DFT results

Formula & Space group & Case & Theory & Result \\
\hline
CsSbN2 & Fd-3m & at 1 GPa & vdW-DF-C09 & V/N 22.6 Å³ per atom \\
ZnCd$_4$Se$_3$STe & C2, #5 & C2 configuration, 50% heteroatomic pairs & HSE06 hybrid DFT & relative energy vs. the Imm2 ordering with 40% heteroatomic pairs -0.184 meV per atom \\